r2SCAN+rVV10 run on (111) surface of m-phase (P21/c) ZrO₂, with water at a chemical potential of -1.0 eV from a free molecule's energy at 0 K, lowest termination found (remark: not checked against measurements) finished: water coverage = 6.1 H2O per nm²
r2SCAN+rVV10 run on (100) surface of m-phase (P21/c) Hf₀.₅Zr₀.₅O₂, with water at a chemical potential of -1.5 eV from a free molecule's energy at 0 K, lowest termination found (remark: not checked against measurements) finished: water coverage = 7.3 H2O per nm²